* Cs9 K3 Mn2 O24 W4 (P-1), neutral V_O defect: r²SCAN+U ΔM_tot per vacancy 2 μB